DFT results

Compound & Symmetry & Functional & Bulk modulus B_0 [GPa] \\
\hline
tetragonal WMo₂Cr & P4/mmm & PET-OMAD-S (machine-learned potential) & 267 \\
tetragonal Mg₅Pd & P4/mmm & HSE06 hybrid DFT & 44 \\
monoclinic Co₃Ag₂Sn & C2/m & DFT (PBEsol) & 139 \\
LuYO3 & P2/m & GAM & 137 \\
tetragonal Ba₂ZnIn & P4/mmm & PET-OMat-S (machine-learned potential) & 23 \\
tetragonal YZrAl & P4/nmm & DFT (PBEsol) & 71 \\
hexagonal ScPt₂Sn & P6₃/mmc & DFT (PBEsol) & 161 \\
AgCa2Br5 & C2/c & DFT (PBEsol) & 35 \\